{"formula": "V3WSi2C6", "sg": "No. 156", "case": "in the unit cell of Nb3WSi2C6", "xc": "r²SCAN", "D(E) averaged from about 0.4 eV below to about 0.4 eV above E_F [states/eV per atom]": 0.552}
{"formula": "Ba7Y3C2", "sg": "No. 65", "xc": "PBEsol", "lowest optical-branch frequency at the BZ center (negative for an imaginary mode) [cm-1]": -54.38}
{"formula": "PbCd2Se3", "sg": "No. 156", "xc": "N12", "enthalpy of formation [eV/atom]": -0.4}
{"formula": "ZrNbW", "sg": "Imma", "xc": "PBEsol", "mean atomic volume [Å³ per atom]": 19}
{"formula": "Ti2Bi", "sg": "I4/mmm", "case": "at 8 GPa", "xc": "TM", "D(E) averaged from about 0.2 eV below to about 0.2 eV above E_F [states/eV per atom]": 1.148}
{"formula": "RhNi3", "sg": "No. 59", "xc": "PBEsol", "enthalpy of formation [eV/atom]": 0.0}
{"formula": "Fe7Pt", "sg": "No. 139", "xc": "HSE12s", "calculated VBM–CBM gap [eV]": 0.0}
{"formula": "NbMoN2", "sg": "No. 166", "case": "at p = 6 GPa", "xc": "r²SCAN", "D(E) averaged from about 0.2 eV below to about 0.2 eV above E_F [states/eV per atom]": 0.652, "mean carrier speed at the Fermi energy [10⁵ m/s]": 5.408}
{"formula": "ZrGeO4", "sg": "I41/a", "case": "-1.5% biaxial strain in the (001) plane", "xc": "PBEsol", "total energy per atom referenced to zero strain [meV atom⁻¹]": 7.304, "average in-plane stress (tensile positive) [GPa]": -7.279}
{"formula": "SrLuAgSSe2", "sg": "No. 63", "xc": "HSE06", "calculated minimum direct energy gap [eV]": 2.719}
{"formula": "Pb2CaB2Se6", "sg": "No. 12", "xc": "N12", "hole effective mass m_h* harmonically averaged over directions [m_0]": 0.790}
{"formula": "Mg2Al2Se5", "sg": "P-3m1", "case": "at 2 GPa", "xc": "HSE06+D3", "mean atomic volume [Å³ per atom]": 22}
{"formula": "Cu4MnNiGe2S8", "sg": "Amm2", "xc": "PBEsol", "D(E) averaged from about 0.4 eV below to about 0.4 eV above E_F [states/eV per atom]": 0.412, "spin polarisation near the Fermi level [%]": 2.23, "largest local magnetic moment (spin contribution) [μB]": 3.982}
{"formula": "MnAu9Cu2", "sg": "No. 123", "xc": "PET-OMat-S (machine-learned potential)", "remark": "without LO-TO splitting", "maximum zone-center phonon frequency (no LO-TO splitting) [cm-1]": 155}
{"formula": "ordered Cs0.5Rb0.5LiS0.5Se0.5", "sg": "No. 38", "xc": "HSE06", "calculated minimum direct energy gap [eV]": 2.784}
{"formula": "Pb2CdSnS4", "sg": "No. 99", "case": "biaxial ε_∥ = +1.5%, (001) plane", "xc": "r²SCAN", "total energy per atom referenced to zero strain [meV atom⁻¹]": 4.227, "average in-plane stress (tensile positive) [GPa]": 1.873}